At the r2SCAN+SOC level, orthorhombic PdLa (space group #63) shows a mean atomic volume of 25.6 Å³ per atom.
At the r²SCAN level, MnFe7N2 (space group I4/mmm) (remark: not the ground state; without LO-TO splitting) shows a highest Γ-point phonon frequency of 729 cm-1.
According to r²SCAN, orthorhombic Ga6P5As (space group #25) (remark: without LO-TO splitting) has a highest Γ-point phonon frequency of 390 cm-1.
According to PET-OMAD-S (machine-learned potential), cubic InCuNiHf (space group #216) has a B0 of 140 GPa.
According to GGA-PBEsol, orthorhombic Nb3HfCN2 (space group #44) (remark: without LO-TO splitting) has a highest Γ-point phonon frequency of 665 cm-1.
According to r2SCAN+D3(BJ), monoclinic TiHf2S5Se (space group #8) has a harmonic average of the effective mass of holes over crystal directions of 0.408 m₀.
At the LDA level, orthorhombic AlIn2ScN4 (space group #65) (remark: doubtful) shows a harmonic average of the effective mass of holes over crystal directions of 0.583 m₀.
According to SOGGA, Ba2Se3 (space group I41md) has a ΔEf of -1.60 eV/atom.